Calculations on InAu5 [R32] with r²SCAN yield a density of states within about 0.4 eV of the Fermi energy of 0.284 states/eV per atom.
Calculations on a 2D sheet of Ga2Mn2Se5 with LDA (remark: not the ground state) yield a density of states within about 0.4 eV of the Fermi energy of 0.309 states/eV per atom, a spin polarization near EF of -12.51 % and a largest on-site spin moment of 4.095 μ_B.
With HSE06, we obtain for Pd9TiMg2 [P4/mmm] a density of states within about 0.4 eV of the Fermi energy of 0.605 states/eV per atom.
With HSE06, we obtain for Au3AgCaP2 [Amm2] a density of states within about 0.4 eV of the Fermi energy of 0.128 states/eV per atom.
Calculations on a germanium-for-platinum substitution (Ge_Pt) in CuAu-type PtNi (1 in 16) with vdW-DF-cx yield a density of states within about 0.4 eV of the Fermi energy of 1.525 states/eV per atom, a spin polarization near EF of -30.73 %, a net spin magnetisation per cell of 13.78 μ_B and a largest on-site spin moment of 0.649 μ_B.
With PBEsol, we obtain for Sn substituting for Ga (site 2 of 3) in In3Ga3N4As2 [P3m1] (1 in 9) a density of states within about 0.4 eV of the Fermi energy of 0.187 states/eV per atom.
With BEEF-vdW, we obtain for a silicon-for-arsenic substitution (Si_As) in Sr5As3 [P6_3/mcm] (1 in 12) a density of states within about 0.4 eV of the Fermi energy of 0.257 states/eV per atom.
With optPBE-vdW, we obtain for Hf substituting for Sc in Mg7Sc [Fm-3m] (1 in 8) a density of states within about 0.4 eV of the Fermi energy of 0.743 states/eV per atom.
Calculations on a chlorine-for-boron substitution (Cl_B) in CrB-type tantalum monoboride (25% Cl) with LDA yield a density of states within about 0.4 eV of the Fermi energy of 0.385 states/eV per atom.
With r2SCAN+SOC, we obtain for neutral antisite zinc on the magnesium sublattice (Zn_Mg) in Zn2MgSr5 [Fmmm] (32-atom cell) a density of states within about 0.4 eV of the Fermi energy of 1.065 states/eV per atom.
Calculations on MnV2Ti [Immm] with PBEsol yield a density of states within about 0.4 eV of the Fermi energy of 1.028 states/eV per atom, a Hill-averaged shear modulus GH of 54.92 GPa, a Young's modulus (Voigt–Reuss–Hill average) of 150.7 GPa, a ν (Hill average) of 0.372, a longitudinal sound velocity vl (polycrystalline) of 6.387 km/s and a transverse wave speed cT in a polycrystalline solid of 2.882 km/s.
Calculations on Co7Ti [Fm-3m] with PBEsol yield a density of states within about 0.4 eV of the Fermi energy of 1.261 states/eV per atom, a spin polarization near EF of -35.92 % and a largest on-site spin moment of 1.444 μ_B.